## zinc blende cadmium monosulfide in F-43m, cubic, -2% uniaxial strain along [001]
vdW-DF-cx results
energy difference ΔE with respect to the unstrained lattice: 0.764 meV per atom
uniaxial tensile stress (negative in compression): -0.486 GPa

## delafossite YCuO2 in R-3m, -2% biaxial strain in the (11-20) plane
DFT (r2SCAN) results
energy difference ΔE with respect to the unstrained lattice: 10.34 meV per atom
mean in-plane stress (negative in compression): -5.476 GPa

## Al3PAs2 in P63mc, hexagonal, -2% uniaxial strain along [1-100]
DFT-PBEsol results
energy difference ΔE with respect to the unstrained lattice: 3.112 meV per atom
uniaxial tensile stress (negative in compression): -2.200 GPa

## MgCa2PAs in Cmc21, orthorhombic, +0.8% biaxial strain in the (010) plane
DFT-PBEsol results
energy difference ΔE with respect to the unstrained lattice: 0.933 meV per atom
mean in-plane stress (negative in compression): 0.775 GPa

## CuAgF6 in P312, trigonal, +2.4% shear strain between [11-20] and [1-100]
PET-OMat-S (machine-learned potential) results
energy difference ΔE with respect to the unstrained lattice: 0.531 meV per atom
shear stress component: 0.555 GPa

## LiIrTe2 in P-3m1, +2.25% shear strain between [11-20] and [1-100]
DFT-PBEsol results
energy difference ΔE with respect to the unstrained lattice: 1.803 meV per atom
shear stress component: 1.210 GPa

## GaInZn4O7 in P63/mmc, hexagonal, -2.4% biaxial strain in the (0001) plane
DFT (r2SCAN) results
energy difference ΔE with respect to the unstrained lattice: 12.63 meV per atom
mean in-plane stress (negative in compression): -7.433 GPa

## TlSiS3 in P-31m, +1.5% biaxial strain in the (0001) plane
PET-OMAD-S+D3(BJ) (machine-learned potential) results
energy difference ΔE with respect to the unstrained lattice: 3.516 meV per atom
mean in-plane stress (negative in compression): 1.805 GPa

## Sc2CuAgSn2S6 in Cm, +2% uniaxial strain along [100]
DFT-PBEsol results
energy difference ΔE with respect to the unstrained lattice: 0.973 meV per atom
uniaxial tensile stress (negative in compression): 0.746 GPa

## B3N2P in Imm2, orthorhombic, -1% biaxial strain in the (100) plane
DFT-PBEsol results
energy difference ΔE with respect to the unstrained lattice: 3.691 meV per atom
mean in-plane stress (negative in compression): -7.706 GPa

## IrLu in P63/mmc, hexagonal, -2.4% uniaxial strain along [0001]
N12 results
remark: doubtful
energy difference ΔE with respect to the unstrained lattice: 3.243 meV per atom

## BAlAs2 in Pmm2, orthorhombic, -3% biaxial strain in the (001) plane
DFT (LDA) results
energy difference ΔE with respect to the unstrained lattice: 18.86 meV per atom
mean in-plane stress (negative in compression): -5.966 GPa

## Ag3TaSSe3 in R3m, -0.75% biaxial strain in the (0001) plane
rev-vdW-DF2 results
energy difference ΔE with respect to the unstrained lattice: 0.248 meV per atom
mean in-plane stress (negative in compression): -0.180 GPa

## V2HfSrO8 in C2/m, monoclinic, -1.5% uniaxial strain along [001]
DFT-PBEsol results
energy difference ΔE with respect to the unstrained lattice: 0.903 meV per atom
uniaxial tensile stress (negative in compression): -1.257 GPa

## Hg4Pb2Se3S3 in P1, triclinic, +2% biaxial strain in the (001) plane
PET-OMAD-S (machine-learned potential) results
energy difference ΔE with respect to the unstrained lattice: 0.763 meV per atom
mean in-plane stress (negative in compression): 0.198 GPa

## InGa3As2Sb2 in R3m, -3% biaxial strain in the (11-20) plane
hybrid DFT (HSE06) results
energy difference ΔE with respect to the unstrained lattice: 19.76 meV per atom
mean in-plane stress (negative in compression): -3.818 GPa

## calcium dioxide (CaO2) in C2/c, monoclinic, +1% uniaxial strain along [010]
DFT (LDA) results
energy difference ΔE with respect to the unstrained lattice: 0.517 meV per atom
uniaxial tensile stress (negative in compression): 1.395 GPa

## barium aluminum niobate (Ba2AlNbO6) in Fm-3m, cubic, +1.2% uniaxial strain along [111]
PET-OMat-S+D3(BJ) (machine-learned potential) results
energy difference ΔE with respect to the unstrained lattice: 1.680 meV per atom
uniaxial tensile stress (negative in compression): 3.477 GPa

## GeSiO4 in Cmmm, -2% biaxial strain in the (001) plane
DFT (r2SCAN) results
energy difference ΔE with respect to the unstrained lattice: 11.83 meV per atom
mean in-plane stress (negative in compression): -10.94 GPa

## RbLiBr2 in Immm, -0.75% uniaxial strain along [100]
r2SCAN+SOC results
energy difference ΔE with respect to the unstrained lattice: 0.132 meV per atom
uniaxial tensile stress (negative in compression): -0.179 GPa

## ZnSiN2 in R3m, +4.5% shear strain between [1-100] and [0001]
DFT-PBEsol results
energy difference ΔE with respect to the unstrained lattice: 4.969 meV per atom
shear stress component: 3.361 GPa

## Pt4Mo in I4/m, tetragonal, +0.5% biaxial strain in the (001) plane
PET-OMat-S (machine-learned potential) results
energy difference ΔE with respect to the unstrained lattice: 0.730 meV per atom
mean in-plane stress (negative in compression): 1.477 GPa

## Sn4MgSe5 in R-3m, rhombohedral, +1% biaxial strain in the (0001) plane
r2SCAN+SOC results
energy difference ΔE with respect to the unstrained lattice: 1.291 meV per atom
mean in-plane stress (negative in compression): 0.807 GPa

## HP3-silicon(IV) sulfide, +0.8% biaxial strain in the (100) plane
DFT-PBEsol results
energy difference ΔE with respect to the unstrained lattice: 0.606 meV per atom
mean in-plane stress (negative in compression): 0.559 GPa

## Sn2Ge5Si in P3m1, +1.5% uniaxial strain along [0001]
AM05 results
energy difference ΔE with respect to the unstrained lattice: 2.173 meV per atom
uniaxial tensile stress (negative in compression): 1.806 GPa

## Zn2MgO3 in I4/mmm, tetragonal, +1.6% biaxial strain in the (001) plane
rigid-ion Morse (force field) results
energy difference ΔE with respect to the unstrained lattice: 4.617 meV per atom
mean in-plane stress (negative in compression): 4.802 GPa

## Cu3Au-type Pt3Mn, +1.6% biaxial strain in the (110) plane
PET-OMat-S (machine-learned potential) results
energy difference ΔE with respect to the unstrained lattice: 7.569 meV per atom
mean in-plane stress (negative in compression): 5.070 GPa

## SnIrCa in P4/nmm, tetragonal, +3% biaxial strain in the (001) plane
PET-OMat-S (machine-learned potential) results
energy difference ΔE with respect to the unstrained lattice: 18.48 meV per atom
mean in-plane stress (negative in compression): 3.881 GPa

## Zn2HgCdS4 in R3m, rhombohedral, -1.5% uniaxial strain along [11-20]
DFT (r2SCAN) results
energy difference ΔE with respect to the unstrained lattice: 0.986 meV per atom
uniaxial tensile stress (negative in compression): -0.942 GPa

## gamma-TaNO, -2.4% biaxial strain in the (001) plane
DFT-PBEsol results
energy difference ΔE with respect to the unstrained lattice: 23.65 meV per atom
mean in-plane stress (negative in compression): -11.83 GPa

## Ge3Si in P-4m2, +1.5% uniaxial strain along [001]
Tersoff (force field) results
energy difference ΔE with respect to the unstrained lattice: 1.725 meV per atom
uniaxial tensile stress (negative in compression): 1.684 GPa

## GeSiN2O in Cm, +1% biaxial strain in the (001) plane
DFT-PBEsol results
energy difference ΔE with respect to the unstrained lattice: 2.084 meV per atom
mean in-plane stress (negative in compression): 2.630 GPa